* ordered Sn0.5Si0.5O2 (#4): DFT-PBE (remark: doubtful) average volume per atom 16.5 Å³/atom